First-principles data

We ran B2GP-PLYP-D3(BJ)//ωB97X-D3(BJ) on gaseous Co(O2CH)2 (name: bis(formato)cobalt) and found that its electronic energy of the doublet relative to the quartet is 0.75 eV.
When gaseous CoCl2(PMe3) (name: dichloro(trimethylphosphine)cobalt) is calculated with r2SCAN-D4//ωB97X-D3(BJ) (remark: the doublet is spin-contaminated, so the true gap may differ much), the electronic energy of the doublet relative to the quartet is 0.11 eV.
When gaseous Co(EtCp)⁻ (quartet, anion of: (ethylcyclopentadienyl)cobalt) is calculated with B2GP-PLYP-D3(BJ)//ωB97X-D3(BJ) (remark: the doublet is spin-contaminated, so the true gap may differ much), the electronic energy of the doublet relative to the quartet is 0.28 eV.
We ran PBE0-D3(BJ)//ωB97X-D3(BJ) on gaseous MoMeF2 (name: difluoro(methyl)molybdenum) (remark: the doublet is spin-contaminated, so the true gap may differ much) and found that its electronic energy of the doublet relative to the quartet is 0.61 eV.
We ran r2SCAN-D4//ωB97X-D3(BJ) on gaseous CoI⁻ (quartet, anion of: cobalt monoiodide) (remark: the doublet is spin-contaminated, so the true gap may differ much; a ground state's spin is unsure) and found that its electronic energy of the doublet relative to the quartet is 0.40 eV.
We ran ωB97M-V//ωB97X-D3(BJ) on gaseous Mo(NtBu)(NMe2) (name: (tert-butylimido)(dimethylamido)molybdenum) (remark: the doublet is spin-contaminated, so the true gap may differ much) and found that its electronic energy of the doublet relative to the quartet is 0.53 eV.
We ran ωB97M-V//ωB97X-D3(BJ) on gaseous WSF (name: fluorosulfidotungsten) (remark: the doublet is spin-contaminated, so the true gap may differ much) and found that its electronic energy of the doublet relative to the quartet is 0.41 eV.
When gaseous OsCl3 (name: osmium trichloride) is calculated with ωB97M-V//ωB97X-D3(BJ), the electronic energy of the doublet relative to the quartet is 0.55 eV.
We ran r2SCAN-D4//ωB97X-D3(BJ) on gaseous MoCpBr2 (name: dibromo(cyclopentadienyl)molybdenum) (remark: the doublet is spin-contaminated, so the true gap may differ much) and found that its electronic energy of the doublet relative to the quartet is 0.26 eV.
When gaseous WCl3(OH)⁻ (quartet, anion of: trichloro(hydroxo)tungsten) is calculated with B2GP-PLYP-D3(BJ)//ωB97X-D3(BJ) (remark: the doublet is spin-contaminated, so the true gap may differ much), the electronic energy of the doublet relative to the quartet is 0.30 eV.
We ran PBE0-D3(BJ)//ωB97X-D3(BJ) on gaseous Ru(OH)2⁺ (quartet, cation of: dihydroxoruthenium) (remark: a ground state's spin is unsure) and found that its electronic energy of the doublet relative to the quartet is 0.29 eV.
We ran PBE0-D3(BJ)//ωB97X-D3(BJ) on gaseous MoCl3I⁻ (quartet, anion of: trichloroiodomolybdenum) (remark: the doublet is spin-contaminated, so the true gap may differ much) and found that its electronic energy of the doublet relative to the quartet is 0.48 eV.